DFT results

[GGA-PBEsol] Rh₆CuAg₇ (Amm2): magnetic moment = 0.0 μB/atom
[r²SCAN] (1 1 0) Pt₄Ni₅ surface (C2/m), 10.0 Å film: magnetic moment = 0.7 μB/atom
[r²SCAN] (1 1 0) Fe₈Co surface (I4/mmm), 11.9 Å film: magnetic moment = 2.6 μB/atom
[PBEsol+SOC] Ca₂MnBr₆ (C2/m): magnetic moment = 0.6 μB/atom
[GGA-PBEsol] YCrO4 (I41/amd), (110) surface, 10.0 Å film: magnetic moment = 0.2 μB/atom
[rVV10] HfVS₂Se₂ (Pm), atomically thin sheet, 2 layers: magnetic moment = 0.2 μB/atom
[GGA-PBEsol] (0 1 0) BaAu₂VSe₄ surface (I222), 7.8 Å film: magnetic moment = 0.1 μB/atom
[rVV10] MoTlOI₄ (C2) (remark: not the ground state): magnetic moment = 0.1 μB/atom
[vdW-DF2] CaV3O8 (C2/m): magnetic moment = 0.1 μB/atom
[GGA-PBEsol] L12 MnPd3 (Pm-3m), (111) surface, 11.1 Å film: magnetic moment = 1.1 μB/atom
[r²SCAN] (0 1 0) RbCo₃O₆ surface (C2/m), 16.8 Å film: magnetic moment = 0.3 μB/atom
[rev-vdW-DF2] Pt₂Co₃Cu₃ (C222): magnetic moment = 0.7 μB/atom